- AuF2 (I4/mcm): r²SCAN Au–F nearest-neighbor distance 1.96 Å
- C12H10O16Tb2 (P-1): r²SCAN+rVV10 H–O nearest-neighbor distance 0.97 Å, H–C nearest-neighbor distance 1.09 Å, C–O nearest-neighbor distance 1.24 Å, nearest-neighbour C–C distance 1.39 Å, Tb–O nearest-neighbor distance 2.30 Å
- RbF·H2O (Pnma): r²SCAN O–H nearest-neighbor distance 0.99 Å, H–F nearest-neighbor distance 1.62 Å, Rb–F nearest-neighbor distance 2.83 Å
- K3PaZr2Te6 (C2/m): r²SCAN+rVV10 Zr–Te nearest-neighbor distance 2.91 Å, Pa–Te nearest-neighbor distance 3.06 Å, K–Te nearest-neighbor distance 3.40 Å
- Sr2La3NpN6 (C2/m): r²SCAN Np–N nearest-neighbor distance 2.23 Å, La–N nearest-neighbor distance 2.42 Å, Sr–N nearest-neighbor distance 2.71 Å
- RbNa2Ag3Sb2 (R-3m): r²SCAN+rVV10 Ag–Sb nearest-neighbor distance 2.72 Å, Na–Sb nearest-neighbor distance 3.36 Å, Rb–Sb nearest-neighbor distance 3.71 Å
- CsScNpS5 (Cmcm): r²SCAN+rVV10 nearest-neighbour S–S distance 2.08 Å, Sc–S nearest-neighbor distance 2.56 Å, Np–S nearest-neighbor distance 2.75 Å, Cs–S nearest-neighbor distance 3.49 Å
- NaPrCr2O8 (I-4m2): r²SCAN Cr–O nearest-neighbor distance 1.64 Å, Pr–O nearest-neighbor distance 2.43 Å, Na–O nearest-neighbor distance 2.45 Å
- Hf3AlO (Cmcm): r²SCAN Hf–O nearest-neighbor distance 2.25 Å, Hf–Al nearest-neighbor distance 2.79 Å
- Zr2ZnGa2 (Fdd2): r²SCAN Zn–Ga nearest-neighbor distance 2.51 Å, Zr–Ga nearest-neighbor distance 2.84 Å
- La2AgAu3 (Imm2): r²SCAN Ag–Au nearest-neighbor distance 2.68 Å, nearest-neighbour Au–Au distance 2.73 Å, La–Au nearest-neighbor distance 3.16 Å
- Na2PaNpN4 (P2/m): r²SCAN Np–N nearest-neighbor distance 2.14 Å, Pa–N nearest-neighbor distance 2.19 Å, Na–N nearest-neighbor distance 2.66 Å
- Cs2CdSnCl6 (Fm-3m): r²SCAN+rVV10 Cd–Cl nearest-neighbor distance 2.61 Å, Sn–Cl nearest-neighbor distance 2.76 Å, Cs–Cl nearest-neighbor distance 3.80 Å
- Tl2U2HfTe6 (C2/m): r²SCAN+rVV10 Hf–Te nearest-neighbor distance 2.92 Å, U–Te nearest-neighbor distance 3.13 Å, Tl–Te nearest-neighbor distance 3.37 Å
- LiAgSn2Se4 (Fmm2): r²SCAN+rVV10 Li–Se nearest-neighbor distance 2.54 Å, Ag–Se nearest-neighbor distance 2.66 Å, Sn–Se nearest-neighbor distance 2.66 Å
- Tl2CaO2 (R-3m): r²SCAN+rVV10 Ca–O nearest-neighbor distance 2.38 Å, Tl–O nearest-neighbor distance 2.54 Å